First-principles data

At the B2GP-PLYP-D3(BJ)//ωB97X-D3(BJ) level, the gas-phase dissociation RhCp(cod) → RhCp + cod (cod: 1,5-cyclooctadiene) (remark: not checked against measurements) shows a bond dissociation energy at 0 K of 4.19 eV. According to r²SCAN+rVV10//rev-vdW-DF2, scission of surface-bound CH2CH into surface-bound CH2 and CH on Ir(111) (remark: the same calculation in rev-vdW-DF2 missed its lab check) has an energy barrier for the surface reaction from the adsorbed initial state of 1.15 eV.